transition-state theory on rev-vdW-DF2//r²SCAN+rVV10 gives MoCl5 adsorbed on a full inhibitor layer of pinacolborane (bound by HBpin → BC6H12O2* + ½ H2; 2.7 per nm²) on clean (110) surface of tungsten (1.48 nm² of surface per supercell) (remark: not checked against measurements; each molecule is taken to wait as the bound ion; it binds more strongly between the inhibitors; the adsorbed precursor is ionized, so this holds only at about one per cell; with estimated vibrations) a Arrhenius activation energy of molecular desorption (400 °C) of 1.66 eV, a log10 of the rate constant of molecular desorption in s⁻¹ (250 °C) of 0.8, a log10 of the rate constant of molecular desorption in s⁻¹ (400 °C) of 4.4 and a log10 of the rate constant of molecular desorption in s⁻¹ (550 °C) of 6.6.